Compound, Space group, Case, Theory, Remark, Result, lab value
TiAuGeSi, P4/nmm, -, PBEsol, doubtful: two programs disagree under PBEsol, optical extinction coefficient at a wavelength of 589 nm 4.053, -
LiYbAg2SbP, "P3m1, No. 156", "superlattice, 1/1 stacking", r2SCAN, -, formation energy -0.59 eV per atom, -
KRbInCuCl6, "F-43m, No. 216", "superlattice, 1/1 stacking", r2SCAN, -, formation energy -1.58 eV per atom, -
Ta2Cr3Co, "R-3m, No. 166", -, AM05, -, density of states N(E) averaged over approximately E_F ± 0.4 eV 1.300 states/eV per atom; electron spin polarization in an energy window around E_F -0.63 %; highest spin magnetic moment among all atomic sites 0.342 μB, -
Co2NiCuAl2In2, Pm, 2 + 2 superlattice, r2SCAN, -, magnetic moment per atom 0.20 μ_B/atom, -
HfPd3, Pm-3m, -, r2SCAN, -, ρ_calc 13.10 g/cm^3; avg. NN distance r_NN 2.815 angstrom; a-axis lattice constant 3.981 angstrom; average distance from Hf to its 12 nearest neighbors 2.815 angstrom, -
Co5Cu, P-6m2, -, SevenNet-l3i5 (machine-learned potential), -, V/N 11.0 Å3/atom, -
MnPdAl2, P4/mmm, -, LAK, -, magnetic moment per atom 0.81 μ_B/atom, -
SmInTe2, "R-3m, No. 166", -, PBEsol, -, density of states N(E) averaged over approximately E_F ± 0.4 eV 2.284 states/eV per atom; electron spin polarization in an energy window around E_F 81.95 %; highest spin magnetic moment among all atomic sites 5.394 μB, -
RbNdS2, "R-3m, No. 166", -, LDA (VWN), -, highest spin magnetic moment among all atomic sites 3.107 μB, -
CoPdNi6Ge4, "P4mm, No. 99", "superlattice, 1/1 stacking", rSCAN, -, density of states N(E) averaged over approximately E_F ± 0.4 eV 0.441 states/eV per atom, -
Hf2V2FeRuNi2, Pmm2, 2 + 2 superlattice, PBEsol, -, V/N 13.8 Å3/atom, -
Ag2Zn2InGa, "Pm, No. 6", -, r2SCAN+SOC, -, density of states N(E) averaged over approximately E_F ± 0.4 eV 0.286 states/eV per atom, -
TiRh2, C2/m, -, r2SCAN, -, ρ_calc 9.848 g/cm^3; avg. NN distance r_NN 2.636 angstrom; a-axis lattice constant 8.496 angstrom; b lattice parameter 3.870 angstrom; c 5.360 angstrom; lattice parameter β (conventional cell) 103.8 °, -
HfTiO, "P2/c, No. 13", "superlattice, 2/2 stacking", r2SCAN, -, ρ_calc 9.761 g/cm^3; avg. NN distance r_NN 2.197 angstrom; a-axis lattice constant 5.014 angstrom; b lattice parameter 6.158 angstrom; c 5.341 angstrom; lattice parameter β (conventional cell) 90.24 °, -
Cu5Al, "P-62m, No. 189", -, r2SCAN+rVV10, -, density of states N(E) averaged over approximately E_F ± 0.4 eV 0.273 states/eV per atom, -
3R-NbS2, -, -, HSE06+D3(BJ), -, density of states N(E) averaged over approximately E_F ± 0.4 eV 0.597 states/eV per atom; G_VRH 39.50 GPa; Hill Young's modulus E_H 98.22 GPa; C11 211.0 GPa; C12 71.42 GPa; C13 8.94 GPa, -
La2TeSO2, "Aem2, No. 39", "superlattice, 2/2 stacking", LAK, doubtful: it includes the strain energy of another functional's geometry, formation energy -2.80 eV per atom, -
AgGa3P2Se2, "P-4m2, No. 115", -, r2SCAN, -, hole eff. mass (directional harmonic avg.) 0.301 mₑ, -
TaCr2, Fd-3m, -, LDA, -, calculated E_gap 0.00 eV, -
Ca6SnGeO2, "P4/mmm, No. 123", "superlattice, 1/1 stacking", r2SCAN+rVV10, doubtful: it includes the strain energy of another functional's geometry, formation energy -1.80 eV per atom, -
chalcopyrite CuGaTe2, -, -, HSE06, -, a-axis lattice constant 6.061 angstrom; c 12.03 angstrom; ρ_calc 5.837 g/cm^3; avg. NN distance r_NN 2.606 angstrom; average distance from Ga to its 4 nearest neighbors 2.642 angstrom, "a = 5.99 Å (chalcopyrite, X-ray diffraction), density = 5.95 g/cm³ (chalcopyrite, 298 K)"
HgCN2, "R-3m, No. 166", -, HSE06, -, formation energy 0.55 eV per atom, HgCN2 (phase not stated): formation enthalpy = 276 kJ/mol (298 K)
ZrNb2N, "P4/nmm, No. 129", -, BEEF-vdW, -, optical reflectivity at a wavelength of 589 nm 60.40 %; RI at 589 nm 2.671; optical extinction coefficient at a wavelength of 589 nm 3.675; RI at 193 nm 1.491; optical extinction coefficient at a wavelength of 193 nm 2.292, -